Calculations on negative charge carriers (e⁻) in Sr4Bi2S (Cmce, no. 64) with HSE06 with spin–orbit coupling yield a thermopower at 300 K for a doping level of 1e+20 cm⁻³ of -35 μV K⁻¹.
With HSE06 with spin–orbit coupling, we obtain for holes in CuC2NH2Br (P-1) a thermopower at 300 K for a doping level of 1e+18 cm⁻³ of 681 μV K⁻¹, a thermopower at 300 K for a doping level of 1e+19 cm⁻³ of 483 μV K⁻¹, a thermopower at 300 K for a doping level of 1e+20 cm⁻³ of 284 μV K⁻¹ and a thermopower at 300 K for a doping level of 1e+21 cm⁻³ of 78 μV K⁻¹.
With HSE06 with spin–orbit coupling, we obtain for hole carriers in SnS2 (R-3m, no. 166) a thermopower at 300 K for a doping level of 1e+18 cm⁻³ of 721 μV K⁻¹, a thermopower at 300 K for a doping level of 1e+19 cm⁻³ of 522 μV K⁻¹, a thermopower at 300 K for a doping level of 1e+20 cm⁻³ of 326 μV K⁻¹ and a thermopower at 300 K for a doping level of 1e+21 cm⁻³ of 139 μV K⁻¹.
Calculations on hole carriers in ZnS (P3m1, no. 156) with HSE06 with spin–orbit coupling yield a thermopower at 300 K for a doping level of 1e+18 cm⁻³ of 542 μV K⁻¹, a thermopower at 300 K for a doping level of 1e+19 cm⁻³ of 348 μV K⁻¹ and a thermopower at 300 K for a doping level of 1e+21 cm⁻³ of 60 μV K⁻¹.
Calculations on hole carriers in CsAlF4·2H2O (C2/c, no. 15) with HSE06 with spin–orbit coupling (remark: The holes are so heavy that they may hop rather than move in bands, which the calculation assumes) yield a thermopower at 300 K for a doping level of 1e+18 cm⁻³ of 764 μV K⁻¹, a thermopower at 300 K for a doping level of 1e+19 cm⁻³ of 566 μV K⁻¹, a thermopower at 300 K for a doping level of 1e+20 cm⁻³ of 368 μV K⁻¹ and a thermopower at 300 K for a doping level of 1e+21 cm⁻³ of 174 μV K⁻¹.
With HSE06 with spin–orbit coupling, we obtain for holes in PtO (P42/mmc) a thermopower at 300 K for a doping level of 1e+18 cm⁻³ of 397 μV K⁻¹, a thermopower at 300 K for a doping level of 1e+19 cm⁻³ of 209 μV K⁻¹, a thermopower at 300 K for a doping level of 1e+20 cm⁻³ of 82 μV K⁻¹ and a thermopower at 300 K for a doping level of 1e+21 cm⁻³ of 54 μV K⁻¹.